Crystal & Method & Minimum adsorbate–surface Rh–Al distance [angstrom] & Minimum Rh-Rh bond length between adsorbate and surface [angstrom] & Minimum adsorbate–surface Cl–Rh distance [angstrom] & d(Rh–Cl) in the adsorbate [angstrom] \\
\hline
Al/Rh-terminated RhAl(110) with adsorbed RhCl & rev-vdW-DF2 & 2.33 & 2.70 & 2.52 & 2.38 \\